Calculated properties

HSE06 run on cubic SrTiO3 in Pm-3m, erbium dopant on a strontium site (ErSr) finished: distance from the Er atom to its nearest neighbour, O (charge +1) = 2.34 Å, displacement of the Er atom from the lattice site (charge +1) = 0.40 Å